First-principles data

crystal  symmetry  method  volume [Å³ per atom]
Al5P4As  R3m  LDA  20